We ran DFT-HSE06 on Ge1 Mo1 Si1 [Cmmm, no. 65] and found that its Debye temperature Θ<sub>D</sub> from the average sound velocity is 657.4 K. When Ag2 Ge1 [P-1, no. 2] is calculated with HSEsol, the calculated band gap is 0.0 eV.